DFT results

HSE06@PBE run on In7Te10 (#155), +2.4% (11-20) biaxial strain finished: calculated Eg = 1.65 eV